Computed values

formula & system & theory & remark & mean N–Sc distance (defect N to 3 Sc neighbours) [Å] \\
\hline
bixbyite scandium oxide & vacancy–N defect pair (Vac_Sc–N_O), charge -3, C1 symmetry & HSE06 at r²SCAN's lattice & the defect has a further local mode, which wasn't calculated & 2.098 \\